compound  case  method  remark  transition level above valence band of 4H-SiC (0/-1) [eV]
Al on Si's site with added H near the interface of nitrided SiO2 on the polar faces of 4H-SiC  interface 1, nitrided SiO<sub>2</sub> against the Si face ((0001)) of 4H-SiC, 0.5 Å into the 4H-SiC  TASK  one site in one model; a metastable level in HSE06; its depth differs with its charge; the same calculation in HSE06 missed its lab check  2.28